* gaseous HfCpH, name: (cyclopentadienyl)hydridohafnium: binary-encounter-Bethe (BEB) theory on G0W0 levels//ωB97X-D3(BJ) (remark: not checked against measurements; a ground state's spin is unsure; spin-contaminated; a structure keeps a stray imaginary mode) peak value of the total electron ionisation cross-section Q_ion 18.6 Å², electron impact energy at maximum σ_ion 64 eV